| Formula | Symmetry | Method | Bulk modulus [GPa] |
|---|---|---|---|
| Zr$_2$Ta | P6/mmm | SevenNet-0 (machine-learned potential) | 112 |
| SrPdCuGe₂ | I-4m2, no. 119 | DFT-HSE06 | 81 |
| AuRb$_2$Br | P4/mmm | PET-OMat-S (machine-learned potential) | 13 |
| Rh$_3$Ti$_2$Y | P4/mmm | DFT-HSE06 | 167 |